Task: estimate the r2SCAN+rVV10 result for atomic H adsorbed on bare Si(111), with adatoms and rest atoms (2×2) (coverage 0.65 per nm²) (remark: the gap nearly closes, so it's sensitive to the cell and method; some Bader basins are ill defined).
Answer: net QTAIM charge of the adsorbate -0.66 e

Task: estimate the r2SCAN+rVV10 result for Hf(OEt)4 adsorbed on Ru(0001), with a quarter layer of O in hcp hollows (2×2) (coverage 0.57 per nm², intact).
Answer: net QTAIM charge of the adsorbate 0.12 e and change in work function on adsorption (ΔΦ) -0.73 eV